Computed values

A (010)-oriented slab of Ga₂PAs (~14 Å thick ({11-20} of the parent hexagonal lattice), outermost As replaced by N) was studied in PBEsol+D3, where its electron affinity equals 4.10 eV.
Within DFT-r2SCAN, the (100) face of BaBF₅ (space group Pmn2₁) (12.4 Å thick film) is found to have an electron affinity of 0.97 eV.
The (110) surface of Al2SiTe (space group I-42d) (14.7 Å film) was studied in r2SCAN+SOC, where its electron affinity equals 4.40 eV.
Within DFT (LDA), the (001) face of CaCoF₄ (space group I4₁/a) (8.2 Å thick film) is found to have an electron affinity of 4.97 eV.
A sheet of CuB2C8N8 was studied in r2SCAN+D4, where its electron affinity equals 7.40 eV.
A sheet of CrGe2F6 (space group P-1) (2 layers) was studied in BEEF-vdW, where its electron affinity equals 3.16 eV.
The (100) face of MgZn₂Se₃ (space group I4̄m2) (4.0 Å thick film) was studied in DFT-HSE06, where its electron affinity equals 3.10 eV.
The (100) surface of KGeF3 (space group P21/m) (13.5 Å film) was studied in sX-LDA, where its electron affinity equals 1.50 eV.
Within DFT-HSE06, a (010)-oriented slab of CaMgO₂ (with a thickness of about 9 Å) is found to have an electron affinity of 0.99 eV.
Within HSE06+D3(BJ), an ultrathin sheet of SnGeSb₄Te₈ (space group Pm) (layer number N = 1) (remark: doubtful) is found to have an electron affinity of 5.05 eV.
Within HSE12s, an ultrathin sheet of ZrSnS₄ (space group Pmn2₁) (layer number N = 1) is found to have an electron affinity of 6.17 eV.
The (010) surface of CuPdBiSe3 (space group P212121) (7.9 Å film) was studied in DFT-r2SCAN, where its electron affinity equals 5.03 eV.
Within DFT (LDA), the (001) face of Li₂SnF₆ (space group P4₂/mnm) (18.4 Å thick film) is found to have an electron affinity of 3.74 eV.
The (10-11) surface of BaBi2O6 (space group P-31m) (14.8 Å film) was studied in r2SCAN+rVV10, where its electron affinity equals 5.33 eV.
Within MS0, the (112̄0) face of KTaO₃ (space group R3̄) (10.9 Å thick film) is found to have an electron affinity of 1.71 eV.
The (101) face of BaBiS₂F (space group P4/nmm) (11.8 Å thick film) was studied in r2SCAN+SOC, where its electron affinity equals 3.89 eV.